- ordered AgIn0.5Ga0.5S2 (space group I-4): r2SCAN meta-GGA formation energy -0.60 eV per atom